DFT results

An O-site vacancy in fergusonite yttrium niobate (space group C2/c, monoclinic) was studied in the study of a defect (r²SCAN, against HSE06's band edges), where its energy to form one oxygen vacancy in the most reducing (O-poor) limit, with the Fermi level at the centre of the band gap equals -0.23 eV. An O-site vacancy in rhombohedral Sc<sub>3</sub>AlO<sub>6</sub> (space group R-3, rhombohedral) was studied in the study of a defect (r²SCAN, against HSE06's band edges), where its energy to form one oxygen vacancy in the most reducing (O-poor) limit, with the Fermi level at the centre of the band gap equals 0.12 eV. Within the study of a defect (r²SCAN, against HSE06's band edges, with one trapped carrier's self-interaction removed), O vacancy in TiSn2O6 (space group P-421m) is found to have an energy to form one oxygen vacancy in the most reducing (O-poor) limit, with the Fermi level at the centre of the band gap of -0.73 eV. Within the study of a defect (r²SCAN, against HSE06's band edges), an O-site vacancy in monoclinic strontium lanthanum aluminate (SrLaAlO<sub>4</sub>) (space group C2/m, monoclinic) is found to have an energy to form one oxygen vacancy in the most reducing (O-poor) limit, with the Fermi level at the centre of the band gap of -1.31 eV. Within the study of a defect (r²SCAN, against HSE06's band edges), O vacancy in LaTaO4 (space group P21) is found to have an energy to form one oxygen vacancy in the most reducing (O-poor) limit, with the Fermi level at the centre of the band gap of -1.59 eV. An O-site vacancy in monoclinic Ba<sub>2</sub>Sr<sub>2</sub>HfZr<sub>3</sub>O<sub>12</sub> (space group Pm, monoclinic) was studied in the study of a defect (r²SCAN, against HSE06's band edges), where its energy to form one oxygen vacancy in the most reducing (O-poor) limit, with the Fermi level at the centre of the band gap equals -2.04 eV. An O-site vacancy in cubic Ba<sub>2</sub>HfZrO<sub>6</sub> (space group Fm-3m, cubic) was studied in the study of a defect (r²SCAN, against HSE06's band edges), where its energy to form one oxygen vacancy in the most reducing (O-poor) limit, with the Fermi level at the centre of the band gap equals -1.54 eV. Within the study of a defect (r²SCAN, against HSE06's band edges), O vacancy in Li2ScO2F (space group P-3m1) is found to have an energy to form one oxygen vacancy in the most reducing (O-poor) limit, with the Fermi level at the centre of the band gap of -0.80 eV. Within the study of a defect (r²SCAN, against HSE06's band edges), O vacancy in HfSnO4 (space group Cmmm) is found to have an energy to form one oxygen vacancy in the most reducing (O-poor) limit, with the Fermi level at the centre of the band gap of 1.19 eV. An O-site vacancy in α-strontium metatantalate was studied in the study of a defect (r²SCAN, against HSE06's band edges, with one trapped carrier's self-interaction removed), where its energy to form one oxygen vacancy in the most reducing (O-poor) limit, with the Fermi level at the centre of the band gap equals -1.45 eV. An O-site vacancy in rhombohedral Y<sub>2</sub>Zr<sub>5</sub>O<sub>13</sub> (space group R3, rhombohedral) was studied in the study of a defect (r²SCAN, against HSE06's band edges), where its energy to form one oxygen vacancy in the most reducing (O-poor) limit, with the Fermi level at the centre of the band gap equals -2.38 eV. O vacancy in Mg2TiO4 (space group Pnma) was studied in the study of a defect (r²SCAN, against HSE06's band edges), where its energy to form one oxygen vacancy in the most reducing (O-poor) limit, with the Fermi level at the centre of the band gap equals -0.24 eV. An O-site vacancy in orthorhombic La<sub>2</sub>TiO<sub>5</sub> (space group Pnma, orthorhombic) was studied in the study of a defect (r²SCAN, against HSE06's band edges), where its energy to form one oxygen vacancy in the most reducing (O-poor) limit, with the Fermi level at the centre of the band gap equals -2.45 eV. An O-site vacancy in tetragonal CaLaAlO<sub>4</sub> (space group I4mm, tetragonal) was studied in the study of a defect (r²SCAN, against HSE06's band edges), where its energy to form one oxygen vacancy in the most reducing (O-poor) limit, with the Fermi level at the centre of the band gap equals -1.34 eV. An O-site vacancy in Lu<sub>3</sub>Ga<sub>5</sub>O<sub>12</sub> garnet was studied in the study of a defect (r²SCAN, against HSE06's band edges), where its energy to form one oxygen vacancy in the most reducing (O-poor) limit, with the Fermi level at the centre of the band gap equals 0.82 eV. Within the study of a defect (r²SCAN, against HSE06's band edges), an O-site vacancy in scandium aluminate perovskite (space group Pnma, orthorhombic) is found to have an energy to form one oxygen vacancy in the most reducing (O-poor) limit, with the Fermi level at the centre of the band gap of 0.77 eV. Within the study of a defect (r²SCAN, against HSE06's band edges), an O-site vacancy in orthorhombic BaSrZr<sub>2</sub>O<sub>6</sub> (space group Pmc2<sub>1</sub>, orthorhombic) is found to have an energy to form one oxygen vacancy in the most reducing (O-poor) limit, with the Fermi level at the centre of the band gap of -2.18 eV. O vacancy in La5Y3O12 (space group Pm) was studied in the study of a defect (r²SCAN, against HSE06's band edges), where its energy to form one oxygen vacancy in the most reducing (O-poor) limit, with the Fermi level at the centre of the band gap equals -2.09 eV.